Calculations on monoclinic WHfS<sub>2</sub>Se<sub>2</sub> (space group Cm) with rVV10 yield an enthalpy of formation of -0.88 eV atom⁻¹. With PET-OMAD-S (machine-learned potential), we obtain for trigonal Zn<sub>3</sub>BeS<sub>3</sub>Se (space group P3m1) a volume per atom of 18.7 Å^3/atom. With HISS, we obtain for trigonal AuPd<sub>2</sub>Te<sub>6</sub> (space group P-31c) (remark: doubtful: it includes the strain energy of another functional's geometry) a configurational energy relative to the ordered P-31m structure containing 67% unlike pairs of 4.494 meV/atom. Calculations on Sr2TeSe2 (space group I4/mmm) (at 3 GPa) with hybrid DFT (HSE06) yield a volume per atom of 28.8 Å^3/atom. Calculations on cubic ZnRuMnMo (space group F-43m) with DFT-PBEsol yield a density of electronic states g(E) within roughly 0.2 eV on either side of the Fermi level of 0.789 states/eV per atom, a mean Fermi velocity ⟨v<sub>F</sub>⟩ of 2.345 10⁵ m/s, a spin polarization around the Fermi energy of -76.66 % and a largest local spin magnetic moment μ<sub>spin</sub> of 1.046 μ_B. With hybrid DFT (HSE06), we obtain for LiAgB2S4 (space group I-4) (+2.25% shear strain between [110] and [001]) a mean distance to the closest neighbouring atom of 2.070 Å, a shortest center-to-vertex distance in the Li coordination polyhedron of 2.443 Å and a longest center-to-vertex distance in the Li coordination polyhedron of 2.460 Å. With DFT-PBEsol, we obtain for AgCuGa2Te3Se (space group Pc) an isotropic aggregate V<sub>S</sub> of 1.844 km s⁻¹ and a Debye temperature from elastic constants of 205.3 K. Calculations on cubic AlMn<sub>4</sub>Ti (space group F-43m) ((111) plane strained biaxially by -4.5%) with rSCAN yield a density of electronic states g(E) within roughly 0.2 eV on either side of the Fermi level of 1.038 states/eV per atom, an energy relative to the unstrained structure of 58.04 meV/atom and a mean in-plane stress σ<sub>∥</sub> (positive = tensile) of -18.08 GPa. With GFN1-xTB (tight binding), we obtain for tetragonal In<sub>5</sub>NAs<sub>4</sub> (space group I4/mmm) a volume per atom of 18.1 Å^3/atom. Calculations on WAu2 (space group P6/mmm) with MACE-MPA-0 (machine-learned potential) yield a B<sub>0</sub> of 215 GPa. With r2SCAN-L, we obtain for tetragonal AlRu<sub>6</sub>Si (space group P4/mmm) an enthalpy of formation of 0.04 eV atom⁻¹. Calculations on tetragonal Ni<sub>5</sub>Pt<sub>2</sub>Co (space group I4/mmm) with WC yield a net magnetic moment μ of 0.70 Bohr magnetons per atom.